Simulation summary

At the transition-state theory on optB88-vdW//r2SCAN+rVV10 level, tetrakis(dimethylamido)hafnium adsorbed on a full inhibitor layer of hexanethiol (bound by HexSH → C6H13S* + ½ H2; 5.7 per nm²), less one molecule per cell, on bare Ru(0001) surface (1.57 nm² of surface per supercell) (remark: not checked against measurements; with estimated vibrations) shows a log10[k_des,mol (s⁻¹)] at 150 °C of 8.9, a log10[k_des,mol (s⁻¹)] at 250 °C of 10.9 and a log10[k_des,mol (s⁻¹)] at 350 °C of 12.2.